Calculated properties

isolated slab of 6 cation layers cleaved from bulk rutile TiO₂ (P42/mnm) along the (101) plane, 2×1 cell, with 1 × (O replaced by 2 Cl) on each face per 50 Å² cell by r²SCAN+rVV10 (remark: not checked against measurements) → surface excess stress parallel to the cell edge of length 9.17 Å (positive values indicate tension) -0.11 N/m, transverse surface stress (90° to the 9.17 Å cell axis, tensile > 0) 0.18 N/m, magnitude of the shear component of the surface stress along the 9.17 Å axis 0.02 N/m